harmonic transition-state theory on optB88-vdW//rev-vdW-DF2 gives the reaction HfCpCl3* + H* → HfCpCl2* + HCl* on Hf/N-terminated HfN(100) (remark: the same calculation in rev-vdW-DF2 missed its lab check on barriers; freeing the products takes more than this barrier; only an estimate, as no saddle converged; a reactant or product has no intact minimum) a log10 of the forward reaction rate per site in s⁻¹ at unit coverages and 200 °C of -16.0, a log10 of the forward reaction rate per site in s⁻¹ at unit coverages and 300 °C of -10.9 and a log10 of the forward reaction rate per site in s⁻¹ at unit coverages and 400 °C of -7.2.

harmonic transition-state theory on rev-vdW-DF2 predicts that the reaction Ru(dmbd)(CO)3* → Ru(CH3C(CH2)C(CH2)CH2)(CO)3* + H* on Al-terminated RuAl(100) precovered with 6.2 CH3 per nm² (1.61 nm² cell, dmbd: 2,3-dimethylbutadiene) (remark: this method missed its lab check on clean surfaces' barriers; the barrier may be too high, as the path starts above the reactants' lowest state; may be too fast, as any rise to the separated fragments isn't counted) has a log10(k_1/s⁻¹), forward step, T = 200 °C of -10.1, a log10(k_1/s⁻¹), forward step, T = 300 °C of -6.6, a log10(k_1/s⁻¹), forward step, T = 400 °C of -4.1 and a log10 of the reactive sticking coefficient at 300 °C, neglecting site blocking by the layer of -19.7.

harmonic transition-state theory on RPBE//rev-vdW-DF2 predicts that the surface step Rh(hfac)* + H* → Rh* + Hhfac* on Rh(100) (Hhfac: hexafluoroacetylacetone (enol), hfac: hexafluoroacetylacetonate) (remark: a bond is so stretched that an adsorbate may be little more than its pieces) has a log10 of the forward reaction rate per site in s⁻¹ at unit coverages and 200 °C of 1.2, a log10 of the forward reaction rate per site in s⁻¹ at unit coverages and 300 °C of 3.4 and a log10 of the forward reaction rate per site in s⁻¹ at unit coverages and 400 °C of 4.9.

harmonic transition-state theory on rev-vdW-DF2 predicts that the reaction NiCp2* → Ni(Cp)* + (Cp)* on Ni/Si-terminated NiSi(111) precovered with 1.3 (Cp) per nm² (supercell area of 1.54 nm²) (remark: this method missed its lab check on clean surfaces' barriers; the saddle is mainly another motion than the bond's breaking; may be too fast, as any rise to the separated fragments isn't counted) has a log10(k_1/s⁻¹), forward step, T = 200 °C of 2.9, a log10(k_1/s⁻¹), forward step, T = 300 °C of 4.8 and a log10(k_1/s⁻¹), forward step, T = 400 °C of 6.2.

harmonic transition-state theory on optB88-vdW//rev-vdW-DF2 predicts that (CH3)2NNH2* → N(CH3)2* + NH2* on the Ru(0001) surface with 1.9 (Cp) nm⁻² preadsorbed (supercell area of 1.59 nm²) (remark: the same calculation in rev-vdW-DF2 missed its lab check on clean surfaces' barriers; may be too fast, as any rise to the separated fragments isn't counted) has a log10(k_1/s⁻¹), forward step, T = 200 °C of 10.3, a log10(k_1/s⁻¹), forward step, T = 300 °C of 10.8 and a log10(k_1/s⁻¹), forward step, T = 400 °C of 11.1.

harmonic transition-state theory on rev-vdW-DF2 gives CHCNH2* → CHCNH* + H* on Co/Si-terminated CoSi2(110) (remark: this method missed its lab check on barriers) a log10(k_1/s⁻¹), forward step, T = 200 °C of -0.4, a log10(k_1/s⁻¹), forward step, T = 300 °C of 1.8, a log10(k_1/s⁻¹), forward step, T = 400 °C of 3.4, a log10 of the reverse rate coefficient in s⁻¹ per surface site at 300 °C, for unit coverages of the reacting species of 5.0 and a common logarithm of the reaction probability per molecule striking the surface from the gas at 300 °C of 0.0.

harmonic transition-state theory on rev-vdW-DF2 gives the reaction Ni(CH3N(CH3)CH2CHN(CH3)CH3)* → Ni* + CH3N(CH3)CH2CHN(CH3)CH3* on Ni(111) (remark: this method missed its lab check on barriers) a log10(k_1/s⁻¹), forward step, T = 200 °C of 1.4, a log10(k_1/s⁻¹), forward step, T = 300 °C of 3.1, a log10(k_1/s⁻¹), forward step, T = 400 °C of 4.3 and a log10 of the reverse rate coefficient in s⁻¹ per surface site at 300 °C, for unit coverages of the reacting species of 7.7.

harmonic transition-state theory on optB88-vdW//rev-vdW-DF2 gives the surface reaction CH3OH_ads → CH2OH_ads + H_ads on Ir(211) with 1.8 × 10¹⁴ cm⁻² of preadsorbed CH2CHCH2 (supercell area of 1.09 nm²) (remark: the same calculation in rev-vdW-DF2 missed its lab check on clean surfaces' barriers) a log10(k_1/s⁻¹), forward step, T = 200 °C of 7.2, a log10(k_1/s⁻¹), forward step, T = 300 °C of 8.2, a log10(k_1/s⁻¹), forward step, T = 400 °C of 8.8 and a log10 of the reverse rate coefficient in s⁻¹ per surface site at 300 °C, for unit coverages of the reacting species of 2.0.

harmonic transition-state theory on rev-vdW-DF2 predicts that the reaction cyclo[CH2CH2CH2CHCHCH]* → chd* + H* on Si/Ti-terminated C54-TiSi2(131) (axes a < b < c) (chd: 1,3-cyclohexadiene) (remark: this method missed its lab check on barriers) has a log10(k_1/s⁻¹), forward step, T = 200 °C of 9.9, a log10(k_1/s⁻¹), forward step, T = 300 °C of 10.3, a log10(k_1/s⁻¹), forward step, T = 400 °C of 10.7 and a log10 of the reverse rate coefficient in s⁻¹ per surface site at 300 °C, for unit coverages of the reacting species of 10.1.

harmonic transition-state theory on r2SCAN+rVV10//rev-vdW-DF2 gives the reaction Si3H8* + Cl* → SiH3SiH2SiH2* + HCl* on Si-terminated TaSi2(10-12) precovered with 7.9 Cl per nm² (1.53 nm² cell) (remark: the same calculation in rev-vdW-DF2 missed its lab check on clean surfaces' barriers; the surface itself rearranges; the layer rearranges into a lower form than its reference; an adsorbed state may be short-lived; it may split as it lands; the layer has a lower arrangement that the search missed; the barrier may be too high, as the path starts above the reactants' lowest state; the layer rearranges into a higher form than its reference, and a lower one may exist; may include a further rebuilding of the surface; may be too fast, as any rise to the separated fragments isn't counted) a log10 of the forward reaction rate per site in s⁻¹ at unit coverages and 200 °C of -13.3, a log10 of the forward reaction rate per site in s⁻¹ at unit coverages and 300 °C of -8.9 and a log10 of the forward reaction rate per site in s⁻¹ at unit coverages and 400 °C of -5.9.

harmonic transition-state theory on r2SCAN+rVV10//rev-vdW-DF2 gives the reaction Ti(N(CH3)2)3(Cp)* → Ti(cyclo[CCHCHCHCH])(N(CH3)2)3* + H* on N/Ti-terminated TiN(100) (remark: the same calculation in rev-vdW-DF2 missed its lab check on barriers) a log10(k_1/s⁻¹), forward step, T = 200 °C of 2.4, a log10(k_1/s⁻¹), forward step, T = 300 °C of 4.5 and a log10(k_1/s⁻¹), forward step, T = 400 °C of 5.9.

harmonic transition-state theory on RPBE//rev-vdW-DF2 predicts that the conversion of adsorbed Ti(CH3)Cl3 and adsorbed AlCl2 into adsorbed Ti(CH3)Cl2 and adsorbed AlCl3 on Al-terminated Al3Ti(110) has a log10 of the forward reaction rate per site in s⁻¹ at unit coverages and 200 °C of 8.1, a log10 of the forward reaction rate per site in s⁻¹ at unit coverages and 300 °C of 8.9, a log10 of the forward reaction rate per site in s⁻¹ at unit coverages and 400 °C of 9.4 and a log10 of the reverse rate coefficient in s⁻¹ per surface site at 300 °C, for unit coverages of the reacting species of 9.4.

harmonic transition-state theory on r2SCAN+rVV10//rev-vdW-DF2 gives the reaction Hf(N(CH3)2)3(Cp)* + H* → Hf(N(CH3)2)3* + CpH* on Si-terminated HfSi(210) (axes b < c < a) (remark: the same calculation in rev-vdW-DF2 missed its lab check on barriers; the path may rise further; only an estimate, as no saddle converged) a log10 of the forward reaction rate per site in s⁻¹ at unit coverages and 200 °C of 6.2, a log10 of the forward reaction rate per site in s⁻¹ at unit coverages and 300 °C of 7.3, a log10 of the forward reaction rate per site in s⁻¹ at unit coverages and 400 °C of 8.0 and a log10 of the reverse rate coefficient in s⁻¹ per surface site at 300 °C, for unit coverages of the reacting species of 0.4.

harmonic transition-state theory on rev-vdW-DF2 gives SiH4* → SiH3* + H* on NiSi2(111), Si-terminated, 7.8 CO nm⁻² precoverage (supercell area of 1.15 nm²) (remark: this method missed its lab check on clean surfaces' barriers; the surface itself rearranges; the layer rearranges into a lower form than its reference; an adsorbed state may be short-lived; the layer has a lower arrangement that the search missed; counts from the reactant's rearranged layer; the top may be too high, as its layer is in a higher form than the reactant's; the layer is metastable; only an estimate, as no saddle converged) a log10(k_1/s⁻¹), forward step, T = 200 °C of 5.8, a log10(k_1/s⁻¹), forward step, T = 300 °C of 6.9 and a log10(k_1/s⁻¹), forward step, T = 400 °C of 7.7.

harmonic transition-state theory on RPBE//rev-vdW-DF2 predicts that the reaction HCl* + O* → OH* + Cl* on Al/Cu-terminated θ-CuAl2(101) has a log10 of the forward reaction rate per site in s⁻¹ at unit coverages and 200 °C of 9.8, a log10 of the forward reaction rate per site in s⁻¹ at unit coverages and 300 °C of 10.0, a log10 of the forward reaction rate per site in s⁻¹ at unit coverages and 400 °C of 10.2 and a log10 of the reverse rate coefficient in s⁻¹ per surface site at 300 °C, for unit coverages of the reacting species of 2.1.

harmonic transition-state theory on r2SCAN+rVV10//rev-vdW-DF2 gives the reaction MoH2(EtCp)2* → MoH2(cyclo[C(CH2CH2)CHCHCHCH])(EtCp)* + H* on Mo(110) precovered with 9.1 NH per nm² (supercell area of 1.75 nm²) (remark: the same calculation in rev-vdW-DF2 missed its lab check on clean surfaces' barriers; the layer rearranges into a higher form than its reference, and a lower one may exist; an adsorbate's ring lies on the surface, and has nearly left its metal; the layer has a lower arrangement that the search missed; the program warned about an electronic state; may be too fast, as any rise to the separated fragments isn't counted) a log10(k_1/s⁻¹), forward step, T = 200 °C of 1.0, a log10(k_1/s⁻¹), forward step, T = 300 °C of 2.9 and a log10(k_1/s⁻¹), forward step, T = 400 °C of 4.2.

harmonic transition-state theory on rev-vdW-DF2 gives the elementary step CHNH* + * → CNH* + H* on Ni2Al3(10-11) with Al termination (remark: this method missed its lab check on barriers) a log10(k_1/s⁻¹), forward step, T = 200 °C of -6.6, a log10(k_1/s⁻¹), forward step, T = 300 °C of -3.0, a log10(k_1/s⁻¹), forward step, T = 400 °C of -0.5 and a log10 of the reverse rate coefficient in s⁻¹ per surface site at 300 °C, for unit coverages of the reacting species of 2.9.

harmonic transition-state theory on r2SCAN+rVV10//rev-vdW-DF2 gives SiHCl3(ad) → SiCl3(ad) + H(ad) on Co/Si-terminated CoSi(100) precovered with 13.7 × 10¹⁴ Si atoms/cm² (supercell area of 1.17 nm²) (remark: the same calculation in rev-vdW-DF2 missed its lab check on clean surfaces' barriers; the slab's lower magnetic state isn't used; may be too fast, as any rise to the separated fragments isn't counted) a log10(k_1/s⁻¹), forward step, T = 200 °C of 5.4, a log10(k_1/s⁻¹), forward step, T = 300 °C of 6.7, a log10(k_1/s⁻¹), forward step, T = 400 °C of 7.6 and a common logarithm of the reaction probability per molecule striking the surface from the gas at 300 °C of -5.7.

harmonic transition-state theory on r2SCAN+rVV10//rev-vdW-DF2 predicts that the reaction Ir(cyclo[CCH2CH2CHCHCH2CH2CH])(EtCp)* → Ir(EtCp)* + cyclo[CCH2CH2CHCHCH2CH2CH]* on Si-terminated IrSi(011) (axes b < a < c) (remark: the same calculation in rev-vdW-DF2 missed its lab check on barriers; the barrier may be far too high, as the path may not begin at the reactant's lowest pose) has a log10(k_1/s⁻¹), forward step, T = 200 °C of -1.6, a log10(k_1/s⁻¹), forward step, T = 300 °C of 1.0, a log10(k_1/s⁻¹), forward step, T = 400 °C of 2.9 and a log10 of the reverse rate coefficient in s⁻¹ per surface site at 300 °C, for unit coverages of the reacting species of -9.3.

harmonic transition-state theory on optB88-vdW//rev-vdW-DF2 predicts that the reaction WH2Cp2* + H* → WHCp2* + H2* on W(110) (remark: the same calculation in rev-vdW-DF2 missed its lab check on barriers; an adsorbate's ring lies on the surface, and has nearly left its metal; the barrier may be far too high, as the path may not begin at the reactant's lowest pose) has a log10 of the forward reaction rate per site in s⁻¹ at unit coverages and 200 °C of -6.0, a log10 of the forward reaction rate per site in s⁻¹ at unit coverages and 300 °C of -2.5, a log10 of the forward reaction rate per site in s⁻¹ at unit coverages and 400 °C of 0.0 and a log10 of the reverse rate coefficient in s⁻¹ per surface site at 300 °C, for unit coverages of the reacting species of 4.0.

harmonic transition-state theory on r2SCAN+rVV10//rev-vdW-DF2 gives the reaction SiI2OC(CH3)(CHC(CH3)(O))* → SiIOC(CH3)(CHC(CH3)(O))* + I* on Sc/Si-terminated ScSi(010) (axes c < a < b) (remark: the same calculation in rev-vdW-DF2 missed its lab check on barriers; further bonds break past the saddle) a log10(k_1/s⁻¹), forward step, T = 200 °C of 10.7, a log10(k_1/s⁻¹), forward step, T = 300 °C of 11.1, a log10(k_1/s⁻¹), forward step, T = 400 °C of 11.3 and a log10 of the reverse rate coefficient in s⁻¹ per surface site at 300 °C, for unit coverages of the reacting species of -0.3.

harmonic transition-state theory on rev-vdW-DF2 gives the reaction Co(CO)(NO)* → Co(NO)* + CO* on Al/Co-terminated CoAl(110) precovered with 11.0 O per nm² (0.91 nm² cell) (remark: this method missed its lab check on clean surfaces' barriers; the surface itself rearranges; the program warned about an electronic state) a log10(k_1/s⁻¹), forward step, T = 200 °C of 8.0, a log10(k_1/s⁻¹), forward step, T = 300 °C of 9.0 and a log10(k_1/s⁻¹), forward step, T = 400 °C of 9.7.

harmonic transition-state theory on r2SCAN+rVV10//rev-vdW-DF2 gives CH2CHCH2* → CH2CCH2* + H* on δ-Ni2Si(100) (b < a < c), Ni-terminated, 1.9 Cl nm⁻² precoverage (supercell area of 1.05 nm²) (remark: the same calculation in rev-vdW-DF2 missed its lab check on clean surfaces' barriers) a log10(k_1/s⁻¹), forward step, T = 200 °C of 0.9, a log10(k_1/s⁻¹), forward step, T = 300 °C of 3.0 and a log10(k_1/s⁻¹), forward step, T = 400 °C of 4.5.

harmonic transition-state theory on rev-vdW-DF2 gives the reaction HCl* + O* → OH* + Cl* on Si-terminated ZrSi2(021) (axes c < a < b) (remark: this method missed its lab check on barriers) a log10 of the forward reaction rate per site in s⁻¹ at unit coverages and 200 °C of 12.3, a log10 of the forward reaction rate per site in s⁻¹ at unit coverages and 300 °C of 12.2, a log10 of the forward reaction rate per site in s⁻¹ at unit coverages and 400 °C of 12.2 and a log10 of the reverse rate coefficient in s⁻¹ per surface site at 300 °C, for unit coverages of the reacting species of 1.6.

harmonic transition-state theory on optB88-vdW//rev-vdW-DF2 predicts that the reaction Al(CH3)2Cl* → Al(CH3)2* + Cl* on Al-terminated Al3Ta(110) precovered with 8.6 CH3O per nm² (1.4 nm² cell) (remark: the same calculation in rev-vdW-DF2 missed its lab check on clean surfaces' barriers; an adsorbed state may be short-lived; the layer has a lower arrangement that the search missed; the saddle has no imaginary mode on a rigid slab; the surface itself rearranges; the layer rearranges into a higher form than its reference, and a lower one may exist; may be too fast, as any rise to the separated fragments isn't counted) has a log10(k_1/s⁻¹), forward step, T = 200 °C of -12.2, a log10(k_1/s⁻¹), forward step, T = 300 °C of -8.4 and a log10(k_1/s⁻¹), forward step, T = 400 °C of -5.8.

harmonic transition-state theory on r2SCAN+rVV10//rev-vdW-DF2 gives the reaction Al(CH3CH(CH2)CH3)2(CH3O)* → Al(CH3CH(CH2)CH3)(CH3O)* + CH3CH(CH2)CH3* on Al-terminated D023-ZrAl3(110) (remark: the same calculation in rev-vdW-DF2 missed its lab check on barriers; no saddle, as the path falls straight to the products) a log10(k_1/s⁻¹), forward step, T = 200 °C of 12.9, a log10(k_1/s⁻¹), forward step, T = 300 °C of 12.9, a log10(k_1/s⁻¹), forward step, T = 400 °C of 12.9, a log10 of the reverse rate coefficient in s⁻¹ per surface site at 300 °C, for unit coverages of the reacting species of 10.5 and a common logarithm of the reaction probability per molecule striking the surface from the gas at 300 °C of 0.0.

harmonic transition-state theory on RPBE//rev-vdW-DF2 gives the elementary step AlClI* + * → AlCl* + I* on NiAl(100) with Al termination (remark: the saddle is mainly another motion than the bond's breaking) a log10(k_1/s⁻¹), forward step, T = 200 °C of 12.1, a log10(k_1/s⁻¹), forward step, T = 300 °C of 12.1, a log10(k_1/s⁻¹), forward step, T = 400 °C of 12.1 and a log10 of the reverse rate coefficient in s⁻¹ per surface site at 300 °C, for unit coverages of the reacting species of 5.5.

harmonic transition-state theory on r2SCAN+rVV10//rev-vdW-DF2 predicts that the reaction Al(EtCp)Cl* → AlCl* + (EtCp)* on Al/Ir-terminated IrAl(110) (remark: the same calculation in rev-vdW-DF2 missed its lab check on barriers; an adsorbate's ring lies on the surface, and has nearly left its metal) has a log10(k_1/s⁻¹), forward step, T = 200 °C of 9.2, a log10(k_1/s⁻¹), forward step, T = 300 °C of 9.9 and a log10(k_1/s⁻¹), forward step, T = 400 °C of 10.4.

harmonic transition-state theory on RPBE//rev-vdW-DF2 gives SiCl2F2* → SiCl2F* + F* on Si/Ti-terminated Ti5Si3(0001) (remark: the program warned about an electronic state; the barrier may be too low, as DFT didn't follow the whole path; it probably has a faster way to split) a log10(k_1/s⁻¹), forward step, T = 200 °C of 11.2, a log10(k_1/s⁻¹), forward step, T = 300 °C of 11.5, a log10(k_1/s⁻¹), forward step, T = 400 °C of 11.7, a log10 of the reverse rate coefficient in s⁻¹ per surface site at 300 °C, for unit coverages of the reacting species of -0.2 and a common logarithm of the reaction probability per molecule striking the surface from the gas at 300 °C of 0.0.

harmonic transition-state theory on r2SCAN+rVV10//rev-vdW-DF2 predicts that the elementary step SiBr* → Br* + Si* on the Si-terminated Mo5Si3(110) slab (remark: the same calculation in rev-vdW-DF2 missed its lab check on barriers) has a log10(k_1/s⁻¹), forward step, T = 200 °C of 2.9, a log10(k_1/s⁻¹), forward step, T = 300 °C of 4.6, a log10(k_1/s⁻¹), forward step, T = 400 °C of 5.8 and a log10 of the reverse rate coefficient in s⁻¹ per surface site at 300 °C, for unit coverages of the reacting species of 2.4.

harmonic transition-state theory on RPBE//rev-vdW-DF2 gives the reaction AlH(CH3)2* → AlH(CH3)* + CH3* on Al/Rh-terminated RhAl(110) precovered with 3.0 CH2CHCH2 per nm² (supercell area of 1.01 nm²) (remark: the saddle has no imaginary mode on a rigid slab) a log10(k_1/s⁻¹), forward step, T = 200 °C of 0.5, a log10(k_1/s⁻¹), forward step, T = 300 °C of 2.6, a log10(k_1/s⁻¹), forward step, T = 400 °C of 4.1, a log10 of the reverse rate coefficient in s⁻¹ per surface site at 300 °C, for unit coverages of the reacting species of 0.7 and a log10 of the reactive sticking coefficient at 300 °C, neglecting site blocking by the layer of -5.3.

harmonic transition-state theory on RPBE//rev-vdW-DF2 predicts that the surface reaction SiH3SiH2SiH2* → SiH3SiH2* + SiH2* on tetragonal MoSi2(110) (Mo/Si termination) (remark: a bond is so stretched that an adsorbate may be little more than its pieces) has a log10(k_1/s⁻¹), forward step, T = 200 °C of 7.8, a log10(k_1/s⁻¹), forward step, T = 300 °C of 8.7 and a log10(k_1/s⁻¹), forward step, T = 400 °C of 9.4.